First-principles data

PBEsol run on ZnIn2SnP4 [I-42m] finished: volume = 23.8 Å³ per atom
PBEsol run on ScNiAs [F-43m, No. 216] finished: wavenumber of the lowest-lying optical phonon at the Brillouin zone centre (negative if imaginary) = 217.6 cm^-1, double refraction (ne − no) = 0.000
SevenNet-l3i5 (machine-learned potential) run on Zn4SSe2Te [R3m, No. 160] (remark: doubtful: this method may have relaxed the cell to another structure than the given one) finished: volume = 22.5 Å³ per atom
HSE06 run on Sn5S2Se2Te [R3m, No. 160], (10-10) in-plane biaxial strain of +2.4% (remark: doubtful: the cells may differ in a second way, such as a distortion that only some of them made, so their differences needn't come from the stated change) finished: calculated Eg (direct) = 0.332 eV, strain-induced change in total energy = 5.075 meV atom⁻¹